Calculated properties

crystal & symmetry & system & functional & remark & result \\
\hline
amorphous InGaZnO4 (cooled at 270 K/ps) & - & Ga atom (neighbours O at 1.82, 1.84, 1.85 and 1.87 Å; nearest metal In at 2.99 Å), defect-free, quenched sample 3 & LAK ΔSCF on r²SCAN geometries & not checked against measurements; a learned potential made the glass & Ga 2p XPS binding energy shift vs. the mean over Ga atoms in the defect-free film -0.12 eV \\
AsGa & - & Zn$_{Ga}$ defect, charge -1, atom: Ga with 4 As at 2.43 to 2.47 Å, 4.0 Å from the defect & HSE06 ΔSCF on r²SCAN geometries & such values missed their lab check, which had only other elements; one k-point can split like atoms by about 0.3 eV & Ga 2p binding energy shift with respect to the pristine bulk -0.28 eV \\
amorphous Ga$_{2}$O$_{3}$ & - & Ga atom (neighbours O at 1.84, 1.90, 1.91 and 2.00 Å; nearest metal Ga at 2.88 Å; 2.26 Å from the defect) at an O vacancy (charge +2; the missing O was bonded to 3 Ga; nearest metals Ga at 2.3 Å, Ga at 2.4 Å, Ga at 2.7 Å, Ga at 3.0 Å and Ga at 3.3 Å) & HSE06 ΔSCF on r²SCAN geometries & not checked against measurements; a learned potential made the glass; without the cell's charged background, about 0.2 eV higher per unit of positive charge & Ga 2p XPS binding energy shift vs. the mean over Ga atoms in the defect-free film 1.20 eV \\
amorphous 1:4:1 indium-gallium-zinc oxide & - & nearest metal to an H on metal at an O vacancy holding two H (charge 0) & LAK ΔSCF on r²SCAN geometries & not checked against measurements; a learned potential made the glass & average Ga 2p binding energy shift for 4 sites occupied by Ga, with respect to the Ga average in the defect-free film -0.19 eV; lowest Ga 2p binding energy shift among 4 Ga sites with respect to the Ga average in the defect-free film -0.52 eV; Ga 2p chemical shift with respect to the average Ga 2p binding energy in the defect-free film, highest of 4 sites where that atom is gallium -0.02 eV; Ga 2p XPS BE shift variability between sites where the probed atom is Ga (1 SD, n = 4) 0.22 eV \\
amorphous 1:1:2 indium-gallium-zinc oxide & - & Ga atom (neighbours O at 1.85, 1.86, 1.87 and 1.90 Å; nearest metal Zn at 2.85 Å; 2.44 Å from the defect) at interstitial H (charge +1; as a hydroxyl; nearest metals Ga at 2.4 Å, Zn at 2.6 Å, Zn at 2.8 Å, Ga at 2.8 Å and In at 3.0 Å) & r²SCAN ΔSCF & not checked against measurements; a learned potential made the glass; without the cell's charged background, about 0.2 eV higher per unit of positive charge & Ga 2p XPS binding energy shift vs. the mean over Ga atoms in the defect-free film 0.23 eV \\
amorphous In-Ga-Zn oxide (In:Ga:Zn = 1:3:2) & - & metal atom (of those within 4 Å) whose 1s level changes most at an O vacancy (charge +2) & HSE06 ΔSCF on r²SCAN geometries & not checked against measurements; a learned potential made the glass; without the cell's charged background, about 0.2 eV higher per unit of positive charge; some sites include a lasting rearrangement of the glass & average Ga 2p binding energy shift for 7 sites occupied by Ga, with respect to the Ga average in the defect-free film 0.72 eV; lowest Ga 2p binding energy shift among 7 Ga sites with respect to the Ga average in the defect-free film 0.46 eV; Ga 2p chemical shift with respect to the average Ga 2p binding energy in the defect-free film, highest of 7 sites where that atom is gallium 0.93 eV \\
amorphous In-Ga-O with In:Ga = 1:1 & - & Ga atom (neighbours O at 1.83, 1.85, 1.86 and 1.87 Å; nearest metal Ga at 2.94 Å), non-defective cell, melt-quench realization 4 & r²SCAN ΔSCF & not checked against measurements; a learned potential made the glass & Ga 2p XPS binding energy shift vs. the mean over Ga atoms in the defect-free film 0.21 eV \\
amorphous In-Ga-O with In:Ga = 3:1 & - & Ga atom (with a share of the trapped electrons; neighbours O at 1.85, 1.87 and 1.97 Å; nearest metal Ga at 2.97 Å; 1.62 Å from the defect) at an O vacancy (charge 0; the missing O was bonded to 2 In and 1 Ga; nearest metals Ga at 1.6 Å, In at 2.0 Å, In at 2.2 Å, Ga at 3.0 Å and In at 3.5 Å) & r²SCAN ΔSCF & not checked against measurements; a learned potential made the glass & Ga 2p XPS binding energy shift vs. the mean over Ga atoms in the defect-free film -0.60 eV \\
amorphous 2:3:1 indium-gallium-zinc oxide & - & Ga atom (neighbours O at 1.87, 1.89, 1.91, 1.93 and 2.00 Å; nearest metal Ga at 2.84 Å; 2.24 Å from the defect) at an O vacancy (charge +2; the missing O was bonded to 1 In and 2 Ga; nearest metals In at 2.2 Å, Ga at 2.2 Å, Ga at 2.3 Å, In at 3.4 Å and Zn at 3.4 Å) & LAK ΔSCF on r²SCAN geometries & not checked against measurements; a learned potential made the glass; without the cell's charged background, about 0.2 eV higher per unit of positive charge & Ga 2p XPS binding energy shift vs. the mean over Ga atoms in the defect-free film 0.49 eV \\
amorphous 2:1:1 indium-gallium-zinc oxide & - & Ga atom (with a share of the trapped electrons; neighbours O at 1.84, 1.89 and 1.95 Å; nearest metal Zn at 2.37 Å; 2.61 Å from the defect) at an O vacancy holding one H (charge -1; as H on metal; the missing O was bonded to 3 In and 1 Ga; nearest metals In at 1.8 Å, In at 2.4 Å, Ga at 2.6 Å, In at 3.5 Å and In at 3.6 Å) & LAK ΔSCF on r²SCAN geometries & not checked against measurements; a learned potential made the glass; it may ionize in a larger cell; metals trap two of the electrons, and in HSE06 such forms are almost never as stable as charge +1; includes a lasting rearrangement of the glass; without the cell's charged background, about 0.2 eV higher per unit of positive charge & Ga 2p XPS binding energy shift vs. the mean over Ga atoms in the defect-free film -1.13 eV \\
amorphous In-Ga-Zn oxide (In:Ga:Zn = 4:2:3) & - & Ga atom (neighbours O at 1.81, 1.83 and 1.85 Å; H at 1.64 Å; nearest metal Ga at 2.99 Å; 1.63 Å from the defect) at an O vacancy holding one H (charge +1; as H on metal; the missing O was bonded to 2 In and 1 Ga; nearest metals Ga at 1.6 Å, In at 2.1 Å, In at 2.9 Å, In at 3.1 Å and Ga at 3.2 Å) & HSE06 ΔSCF on r²SCAN geometries & not checked against measurements; a learned potential made the glass; without the cell's charged background, about 0.2 eV higher per unit of positive charge & Ga 2p XPS binding energy shift vs. the mean over Ga atoms in the defect-free film 0.19 eV \\
amorphous 1:1:4 indium-gallium-zinc oxide & - & Ga atom (neighbours O at 1.79, 1.83, 1.87 and 1.91 Å; nearest metal Ga at 3.05 Å), non-defective cell, melt-quench realization 2 & HSE06 ΔSCF on r²SCAN geometries & not checked against measurements; a learned potential made the glass & Ga 2p XPS binding energy shift vs. the mean over Ga atoms in the defect-free film 0.24 eV \\
wurtzite GaN & P63mc & O on N's site next to a vacancy of N, charge 0, atom: Ga with 2 N at 2.00 Å, 1 O at 2.20 Å and 1 Ga at 2.65 Å, 1.7 Å from the defect & PBEsol ΔSCF on r²SCAN geometries & such values missed their lab check, which had only other elements & Ga 2p binding energy shift with respect to the pristine bulk -0.14 eV \\
amorphous In-Ga oxide (In:Ga = 1:5) & - & Ga atom (neighbours O at 1.83, 1.83, 1.90 and 1.93 Å; nearest metal Ga at 2.82 Å; 3.17 Å from the defect) at interstitial H (charge +1; as a hydroxyl; nearest metals Ga at 2.5 Å, Ga at 2.5 Å, Ga at 2.7 Å, Ga at 2.8 Å and Ga at 3.1 Å) & r²SCAN ΔSCF & not checked against measurements; a learned potential made the glass; without the cell's charged background, about 0.2 eV higher per unit of positive charge & Ga 2p XPS binding energy shift vs. the mean over Ga atoms in the defect-free film 0.50 eV \\
SiO$_{2}$/GaN structure with polar interfaces & - & Ga atom (bonded to 1 H at 1.78 Å and 4 N at 1.98 to 2.02 Å; bonded to the added H; 4.0 Å into the GaN from the interface at the N face (000-1) of GaN) at interstitial H (charge -1; 4.6 Å into the GaN from the interface at the N face (000-1) of GaN) in a stack & HSE06 ΔSCF & atoms' shifts narrowly missed their lab check; one small model of the interface & Ga 2p core-level shift (CLS) from the mean binding energy inside the GaN in the absence of the defect -0.60 eV \\
amorphous 3:1:2 indium-gallium-zinc oxide & - & metal with a share of the trapped electrons at an O vacancy (charge 0) & r²SCAN ΔSCF & not checked against measurements; a learned potential made the glass; some sites include a lasting rearrangement of the glass & average Ga 2p binding energy shift for 5 sites occupied by Ga, with respect to the Ga average in the defect-free film -0.29 eV; lowest Ga 2p binding energy shift among 5 Ga sites with respect to the Ga average in the defect-free film -0.56 eV; Ga 2p chemical shift with respect to the average Ga 2p binding energy in the defect-free film, highest of 5 sites where that atom is gallium -0.11 eV; Ga 2p XPS BE shift variability between sites where the probed atom is Ga (1 SD, n = 5) 0.22 eV \\
Al$_{2}$O$_{3}$-on-Al$_{0.25}$Ga$_{0.75}$N heterostructure with (0001) substrate orientation & - & Ga atom (bonded to 3 N at 1.98 to 2.11 Å and 1 Ga at 2.68 Å; 1.8 Å from the defect's centre; 5.9 Å into the Al0.25Ga0.75N from the interface at the Ga face (0001) of Al0.25Ga0.75N) at an N vacancy (charge -1; 6.1 Å into the Al0.25Ga0.75N from the interface at the N face (000-1) of Al0.25Ga0.75N) in a stack & HSE06 ΔSCF & atoms' shifts narrowly missed their lab check; one small model of the interface; the glass has partly ordered & Ga 2p CLS vs. the same atom with the defect absent -0.91 eV \\
amorphous Ga-Zn-O with Ga:Zn = 1:2 & - & Ga atom (neighbours O at 1.83, 1.83, 1.84 and 1.88 Å; nearest metal Zn at 3.06 Å; 2.4 Å from the defect) at interstitial H (charge +1; as a hydroxyl; nearest metals Ga at 2.4 Å, Zn at 2.5 Å, Zn at 2.5 Å, Zn at 2.6 Å and Zn at 2.8 Å) & HSE06 ΔSCF on r²SCAN geometries & not checked against measurements; a learned potential made the glass; includes a lasting rearrangement of the glass; without the cell's charged background, about 0.2 eV higher per unit of positive charge & Ga 2p XPS binding energy shift vs. the mean over Ga atoms in the defect-free film 0.47 eV \\
amorphous Al2O3 on amorphous In3GaZn2O8 & - & Ga atom (bonded to 5 O at 1.85 to 2.01 Å; 1.9 Å from the defect's centre; 0.8 Å into the amorphous In3GaZn2O8 from the interface) at an O vacancy (charge +2; 0.1 Å into the amorphous In3GaZn2O8 from the interface) in a stack & HSE06 ΔSCF & atoms' shifts narrowly missed their lab check; one small model of the interface; includes a wider rearrangement of the stack; atoms move off their sites & Ga 2p CLS vs. the same atom with the defect absent 0.53 eV \\
SiO2 on the polar faces of Al0.25Ga0.75N & - & Ga atom (bonded to 3 O at 1.80 to 1.83 Å and 1 N at 1.98 Å; 1.2 Å into the amorphous SiO2 from the interface at the N face (000-1) of Al0.25Ga0.75N) in a stack & HSE06 ΔSCF & atoms' shifts narrowly missed their lab check; one small model of the interface; includes this model's interface dipole & Ga 2p BE shift (reference: mean peak position inside the Al$_{0.25}$Ga$_{0.75}$N) 0.27 eV \\
amorphous In-Ga oxide (In:Ga = 1:2) & - & Ga atom (neighbours O at 1.87, 1.89 and 1.90 Å; H at 1.55 Å; nearest metal In at 3.02 Å; 1.55 Å from the defect) at interstitial H (charge -1; as H on metal; nearest metals Ga at 1.5 Å, In at 3.0 Å, In at 3.0 Å, Ga at 3.1 Å and Ga at 3.2 Å) & r²SCAN ΔSCF & not checked against measurements; a learned potential made the glass; usually not the lowest form at this charge; without the cell's charged background, about 0.2 eV higher per unit of positive charge & Ga 2p XPS binding energy shift vs. the mean over Ga atoms in the defect-free film 0.01 eV \\
amorphous 1:2:1 indium-gallium-zinc oxide & - & Ga atom (with a share of the trapped electrons; neighbours O at 1.90, 1.90 and 1.95 Å; nearest metal In at 2.60 Å; 2.38 Å from the defect) at interstitial H (charge -1; as a hydroxyl; nearest metals Ga at 2.4 Å, In at 2.5 Å, Ga at 2.8 Å, Ga at 2.9 Å and In at 3.0 Å) & r²SCAN ΔSCF & not checked against measurements; a learned potential made the glass; it may ionize in a larger cell; metals trap two of the electrons, and in HSE06 such forms are almost never as stable as charge +1; includes a lasting rearrangement of the glass; without the cell's charged background, about 0.2 eV higher per unit of positive charge & Ga 2p XPS binding energy shift vs. the mean over Ga atoms in the defect-free film -0.91 eV \\
amorphous 2:2:1 indium-gallium-zinc oxide & - & Ga atom (neighbours O at 1.80, 1.85, 1.87 and 1.88 Å; nearest metal Zn at 3.02 Å), non-defective cell, melt-quench realization 7 & LAK ΔSCF on r²SCAN geometries & not checked against measurements; a learned potential made the glass & Ga 2p XPS binding energy shift vs. the mean over Ga atoms in the defect-free film -0.51 eV \\